{"compound": "Sn2PbO4", "space_group": "P42/mbc", "method": "optB86b-vdW", "remark": "doubtful: it includes the strain energy of another functional's geometry", "energy of mixing from Pb3O4 and Sn3O4 in the P42/mbc structure [meV/atom]": 216.0}
{"compound": "Ru1 Si1 Zr1", "space_group": "P-62m", "method": "GGA-PBE", "formation energy [eV per atom]": -0.94}
{"compound": "delta-Al3Ni2", "space_group": "P-3m1", "system": "(10-10) surface, 3.5 Å film", "method": "GGA-PBE", "density of states within about 0.2 eV of the Fermi level [states/eV per atom]": 0.704}
{"compound": "Ca1 Cl1 P1 Sr1", "space_group": "P4/mmm", "system": "(110) face, 6.1 Å thin film", "method": "r²SCAN", "surface energy [J/m²]": 0.33}